Calculated properties

compound & space group & system & method & defect formation energy [eV] \\
\hline
hexagonal AlNTaTi & P-6m2, hexagonal & neutral N-site vacancy, 32-atom cell, from the pure elements & PET-OMAD-S (machine-learned potential) & 3.63 \\